bare Cu(111), surface Cu atom (bonded to 9 Cu, and to Ge of the adsorbate; 0.1 Å below the adsorbate-free surface's top heavy atom) beside intact adsorbed GeF4, coverage 1.14 per nm²; r2SCAN ΔSCF on r2SCAN+rVV10 geometries (remark: its lab check passed, but had no case like this; at best metastable, as a reacted form is lower); Cu 2p3/2 XPS peak position on a Fermi-referenced binding-energy scale calibrated with one measured line: 932.98 eV; Cu 2p3/2 chemical shift referenced to the substrate's own Cu 2p3/2 line: 0.18 eV; Cu 2p3/2 initial-state shift vs. the substrate line: 0.25 eV; final-state contribution to the Cu 2p3/2 core-level shift relative to the substrate peak: -0.07 eV